First-principles data

Formula & Space group & System & Functional & Remark & Result \\
\hline
4H-SiC & P63mc & Pt on Si's site, 4H polytype, charge 0, spin 1, on the hexagonal site of Si, about Cs symmetry, nucleus: Si with 4 C at 1.85 to 1.89 Å, 3.13 Å from the atom with the most spin, mean of 2 alike & r²SCAN on HSE06 geometries & the ground state is unsure; the isotropic part lacks core polarization & isotropic ²⁹Si hyperfine coupling a -9.91 MHz; axial ²⁹Si hyperfine coupling b (A∥ = a + 2b) -0.73 MHz \\
In-Ga-O in the amorphous phase (In:Ga at. ratio 1:5) & - & Ga atom (bonded to 4 O at 1.86 to 1.92 Å), undefected host, quenched structure no. 8 & DFT-r2SCAN & such values missed their lab check; a learned potential made the glass & quadrupole coupling C_Q of ⁷¹Ga -11.6 MHz; field-gradient asymmetry η 0.53 \\
otherwise clean Ge0.875Sn0.125(001)(2×1) of an unrelaxed epilayer lattice-locked to germanium, −1.9% biaxial strain & - & reaction Cl* + H* → HCl(g) (recombinative desorption) at neighbouring atoms of two dimers in one row (Ge-Cl and Ge-H), cell cross-section 2.56 nm² parallel to the surface & transition-state theory on r²SCAN+rVV10 & this method missed its lab check on barriers; a state with two lone dangling bonds may have a lower, spin-polarized form; one random arrangement of the alloy; the products lie above the transition state; the saddle may be that of another motion & log10 of the rate constant of crossing the barrier in s⁻¹ (300 °C) 1.0; log10 of the rate constant of crossing the barrier in s⁻¹ (400 °C) 3.0; log10 of the rate constant of crossing the barrier in s⁻¹ (500 °C) 4.5 \\
α-Al2O3 (surface orientation (1-102), no adsorbates) & - & ordered monolayer of the carboxylic acid C5H10O2 (R-COOH → RCOO* + H*, R = butyl, H* on a surface anion) & optB88-vdW on rev-vdW-DF2 geometries & not checked against measurements; a small difference, which magnifies errors & reaction energy per added molecule (on going from 2.74 to 4.11 per nm², negative if favourable) -3.6 eV \\
rupture of the Si–N linkage of Si(OH)2F-NHSiH3, a molecular model of silicon nitride, by HF together with H3PO4 in aqueous medium & - & 3 extra explicit H2O, [preassociated etchant] = 1 M, associative mechanism & ωB97M-V/SMD//B3LYP-D4 & this method missed its lab check; the change with temperature is unreliable; ωB97M-V's Si-N barriers are far below those from measured etch rates & Gibbs energy barrier at 80 °C (largest rise from the reactants or any minimum reached first) 63.4 kJ/mol; log10 of the Eyring rate per bond in s⁻¹ (80 °C, 1 mol/L of preassociated etchant) 3.5; Gibbs energy barrier at 160 °C (largest rise from the reactants or any minimum reached first) 82.1 kJ/mol; log10 of the Eyring rate per bond in s⁻¹ (160 °C, 1 mol/L of preassociated etchant) 3.1 \\
amorphous indium gallium zinc oxide with an atomic ratio of In:Ga:Zn = 1:2:1 & - & Ga atom (bonded to 4 O and 1 H; to 4 O without the defect; 1.86 Å from the defect) at interstitial H (charge -1; as H on metal; nearest metals Zn at 1.6 Å, Ga at 1.9 Å, Ga at 3.0 Å, Ga at 3.1 Å and Ga at 3.2 Å) & HSE06 on r²SCAN geometries & such values missed their lab check; a learned potential made the glass; usually not the lowest form at this charge & quadrupole coupling C_Q of ⁷¹Ga 17.7 MHz \\
isolated titanium adatom on the (110) surface of copper subjected to 1.5% tensile biaxial strain & - & - & transition-state theory on PBEsol with r²SCAN+rVV10's prefactor & not checked against measurements; the adatom is metastable, as it's lower once it enters or rearranges the surface; the prefactor is assumed, and may be tenfold off & rate per path of exchange with a surface atom (25 °C) 3.3e+09 s⁻¹; rate per path of exchange with a surface atom (100 °C) 1.3e+10 s⁻¹; rate per path of exchange with a surface atom (250 °C) 5.8e+10 s⁻¹ \\
reaction Al(CH3CH(CH2)CH3)2* + Ni(tmeda)Cl2* → Al(CH3CH(CH2)CH3)2Cl* + Ni(tmeda)Cl* on Al-terminated NiAl(100) & - & tmeda: tetramethylethylenediamine & optB88-vdW//rev-vdW-DF2 & this method puts whole depositions too far uphill & reaction energy (each species adsorbed separately) -0.17 eV \\